Simulation summary

[HSE06 hybrid DFT] WCo [Pmma], (001)-plane biaxial strain: +1.5%: mean atomic volume = 13 Å³/atom